First-principles data

Y replacing Ca in α-calcium fluoride was studied in r2SCAN (remark: this charge state isn't settled), where its shortest Y–F bond length, q = 0 equals 2.39 angstrom and its distance of the Y atom from the lattice site, charge 0 equals 0.00 angstrom.

Within HSE06, Y replacing Mg in rutile magnesium fluoride (P42/mnm) is found to have a shortest Y–F bond length, q = +1 of 2.12 angstrom, a distance of the Y atom from the lattice site, charge +1 of 0.01 angstrom, a shortest Y–F bond length, q = 0 of 2.16 angstrom and a distance of the Y atom from the lattice site, charge 0 of 0.00 angstrom.